HSE gives the Sc–vacancy complex (Sc_Al–V_N) in wurtzite aluminum nitride (space group P6_3mc) (charge -1, spin 1, about Cs symmetry, nucleus: Al with 3 N at 1.91 to 1.93 Å, 2.82 Å from the atom with the most spin) (remark: the isotropic part lacks core polarization) a principal ²⁷Al hyperfine coupling of smallest magnitude of 113 MHz, an aluminum-27 A-tensor principal value ranked second by magnitude of 118 MHz and a largest-magnitude principal value of the ²⁷Al hyperfine tensor of 143 MHz.